With r2SCAN+rVV10, we obtain for a neutral O atom on N's site in GaN(0001)-(2×2):H with N adatoms (1.05 nm² cell) (remark: this method missed its lab check; includes a rearrangement of the surface; the polar slab has an unscreened field) a segregation energy from the sixth atomic layer to an adatom's place (negative if favourable) of -0.50 eV.
With HSE06-D3(BJ)//r2SCAN+rVV10, we obtain for a neutral Be atom on Ga's site in clean GaN(000-1)-(2×2) with Ga adatoms (1.05 nm² cell) (remark: r2SCAN+rVV10 missed its lab check; its electronic state is in doubt; may include the trapping of the dopant's carrier; the polar slab has an unscreened field) a segregation energy from the sixth atomic layer to an adatom's place (negative if favourable) of -2.39 eV, a segregation energy, 6th atomic layer → 2nd atomic layer (negative = favourable) of -1.74 eV and a layer-6-to-layer-4 segregation energy, negative values favour segregation of -0.84 eV.
Calculations on a neutral Ga atom on Si's site in adatom-reconstructed clean Si(111)-2×2 (1.54 nm² cell) with rev-vdW-DF2//r2SCAN+rVV10 (remark: r2SCAN+rVV10 missed its lab check; the reference has a trapped carrier, so it depends on that one's depth) yield a segregation energy from the sixth atomic layer to an adatom's place (negative if favourable) of -1.08 eV, a segregation energy from the sixth atomic layer to the top atomic layer (a site that bears an adatom) (negative if favourable) of -0.64 eV, a segregation energy from the sixth atomic layer to the top atomic layer (a threefold site) (negative if favourable) of -0.62 eV, a segregation energy, 6th atomic layer → 2nd atomic layer (negative = favourable) of -0.36 eV and an energy change on moving the atom from the sixth layer to the third layer of -0.29 eV.
With HSE06-D3(BJ)//r2SCAN+rVV10, we obtain for a neutral Mg atom on Ga's site in clean GaN(000-1)-(2×2) with Ga adatoms (1.05 nm² cell) (remark: r2SCAN+rVV10 missed its lab check; its electronic state is in doubt; may include the trapping of the dopant's carrier; the polar slab has an unscreened field) a segregation energy from the sixth atomic layer to an adatom's place (negative if favourable) of -2.83 eV, a segregation energy, 6th atomic layer → 2nd atomic layer (negative = favourable) of -2.01 eV and a layer-6-to-layer-4 segregation energy, negative values favour segregation of -0.66 eV.
Calculations on a neutral C atom on Si's site in adatom-reconstructed clean Si(111)-2×2 (1.54 nm² cell) with HSE06-D3(BJ)//r2SCAN+rVV10 (remark: r2SCAN+rVV10 missed its lab check) yield a segregation energy from the sixth atomic layer to an adatom's place (negative if favourable) of 1.46 eV, a segregation energy from the sixth atomic layer to the top atomic layer (a site that bears an adatom) (negative if favourable) of 0.94 eV, a segregation energy from the sixth atomic layer to the top atomic layer (a threefold site) (negative if favourable) of -0.50 eV, a segregation energy, 6th atomic layer → 2nd atomic layer (negative = favourable) of -0.36 eV and an energy change on moving the atom from the sixth layer to the third layer of -0.19 eV.
Calculations on a neutral Si atom on Ge's site in adatom-reconstructed clean Ge(111)-2×2 (1.66 nm² cell) with RPBE//r2SCAN+rVV10 (remark: r2SCAN+rVV10 missed its lab check) yield a segregation energy from the sixth atomic layer to an adatom's place (negative if favourable) of 0.45 eV, a segregation energy from the sixth atomic layer to the top atomic layer (a site that bears an adatom) (negative if favourable) of 0.17 eV, a segregation energy from the sixth atomic layer to the top atomic layer (a threefold site) (negative if favourable) of 0.38 eV, a segregation energy, 6th atomic layer → 2nd atomic layer (negative = favourable) of -0.01 eV and an energy change on moving the atom from the sixth layer to the third layer of -0.01 eV.
With r2SCAN+rVV10, we obtain for a neutral In atom on Si's site in adatom-reconstructed clean Si(111)-2×2 (1.54 nm² cell) (remark: this method missed its lab check; the reference has a trapped carrier, so it depends on that one's depth) a segregation energy from the sixth atomic layer to an adatom's place (negative if favourable) of -1.92 eV, a segregation energy from the sixth atomic layer to the top atomic layer (a site that bears an adatom) (negative if favourable) of -1.27 eV, a segregation energy from the sixth atomic layer to the top atomic layer (a threefold site) (negative if favourable) of -0.82 eV, a segregation energy, 6th atomic layer → 2nd atomic layer (negative = favourable) of -0.68 eV and an energy change on moving the atom from the sixth layer to the third layer of -0.49 eV.
With rev-vdW-DF2//r2SCAN+rVV10, we obtain for a neutral Zn atom on Ga's site in clean GaN(000-1)-2×2 with Ga adatoms (1.05 nm² cell) (remark: r2SCAN+rVV10 missed its lab check; may include the trapping of the dopant's carrier; the polar slab has an unscreened field) a segregation energy from the sixth atomic layer to an adatom's place (negative if favourable) of -1.50 eV, a segregation energy, 6th atomic layer → 2nd atomic layer (negative = favourable) of -0.69 eV and a layer-6-to-layer-4 segregation energy, negative values favour segregation of -0.06 eV.
Calculations on a neutral B atom on Ge's site in clean Ge(111)-2×2 with adatoms (1.66 nm² cell) with HSE06-D3(BJ)//r2SCAN+rVV10 (remark: r2SCAN+rVV10 missed its lab check) yield a segregation energy from the sixth atomic layer to an adatom's place (negative if favourable) of 1.21 eV, a segregation energy from the sixth atomic layer to the top atomic layer (a site that bears an adatom) (negative if favourable) of 0.60 eV, a segregation energy from the sixth atomic layer to the top atomic layer (a threefold site) (negative if favourable) of 0.18 eV, a segregation energy, 6th atomic layer → 2nd atomic layer (negative = favourable) of -0.29 eV and an energy change on moving the atom from the sixth layer to the third layer of -0.18 eV.
With r2SCAN+rVV10, we obtain for a neutral As atom on Ge's site in clean Ge(111)-2×2 with adatoms (1.66 nm² cell) (remark: this method missed its lab check) a segregation energy from the sixth atomic layer to an adatom's place (negative if favourable) of -0.45 eV, a segregation energy from the sixth atomic layer to the top atomic layer (a threefold site) (negative if favourable) of -1.05 eV, a segregation energy, 6th atomic layer → 2nd atomic layer (negative = favourable) of -0.56 eV and an energy change on moving the atom from the sixth layer to the third layer of -0.23 eV.
Calculations on a neutral As atom on Si's site in clean Si(111)-2×2 with adatoms (1.54 nm² cell) with RPBE//r2SCAN+rVV10 (remark: r2SCAN+rVV10 missed its lab check) yield a segregation energy from the sixth atomic layer to an adatom's place (negative if favourable) of -0.81 eV, a segregation energy from the sixth atomic layer to the top atomic layer (a site that bears an adatom) (negative if favourable) of -0.63 eV, a segregation energy from the sixth atomic layer to the top atomic layer (a threefold site) (negative if favourable) of -1.39 eV, a segregation energy, 6th atomic layer → 2nd atomic layer (negative = favourable) of -0.30 eV and an energy change on moving the atom from the sixth layer to the third layer of -0.21 eV.
With r2SCAN+rVV10, we obtain for a neutral Al atom on Ga's site in clean GaN(000-1)-2×2 with Ga adatoms (1.05 nm² cell) (remark: this method missed its lab check) a segregation energy from the sixth atomic layer to an adatom's place (negative if favourable) of 0.30 eV, a segregation energy, 6th atomic layer → 2nd atomic layer (negative = favourable) of -0.04 eV and a layer-6-to-layer-4 segregation energy, negative values favour segregation of -0.01 eV.